First-principles data

HSE06 hybrid DFT gives boron incorporated on the aluminum sublattice neighboring silicon incorporated on the aluminum sublattice (BAl–SiAl) in wurtzite aluminum nitride (charge 0, spin 1/2, about C1 symmetry, nucleus: N with 1 B at 1.59 Å and 3 Al at 1.90 to 1.92 Å, 1.59 Å from the atom with the most spin) a ¹⁴N Fermi contact hyperfine constant of 14.1 MHz, a ¹⁴N anisotropic hyperfine constant b (A∥ = a + 2b) of 1.98 MHz, a ¹⁴N nuclear quadrupole coupling constant of 1.41 MHz, an electric field gradient asymmetry parameter of 0.12, a ∫(ρ↑ − ρ↓) dV over the atom's Voronoi cell of 0.046 electrons and a s-orbital spin population in the atom's PAW sphere of 0.004 electrons.